Simulation summary

Sc$_6$TeS$_4$ (C2/m)
functional: BEEF-vdW
density of electronic states g(E) within roughly 0.4 eV on either side of the Fermi level: 0.629 states/eV per atom